Computed values

According to r2SCAN, the Ga_Zr-N_O complex in monoclinic ZrO2 (+2 charge state, on the oxygen site with 3 zirconium neighbors between 2.05 and 2.16 Å) has a q_Bader(O) for one atom 1.9 Å from the defect center of -0.88 e, a q_Bader(O) for one atom 2.0 Å from the defect center of -0.90 e, an O Bader charge (mean of 2 atoms, 2.5 Å from defect centre) of -1.35 e, a q_Bader(Zr) for one atom 2.7 Å from the defect center of 2.62 e, an O Bader charge (mean of 2 atoms, 2.9 Å from defect centre) of -1.35 e and an O Bader charge (mean of 2 atoms, 3.1 Å from defect centre) of -1.31 e.
At the r2SCAN level, the Ca_Hf-W_Hf complex in monoclinic HfO2 (P2_1/c) (charge 0, atom: O with 1 W at 1.83 Å, 1 Hf at 2.19 Å and 1 Ca at 2.42 Å, 1.8 Å from the defect) shows a net Bader charge on O in the ground state of -1.11 e and a shift in the QTAIM atomic charge of O from its value in the defect-free crystal of 0.18 e.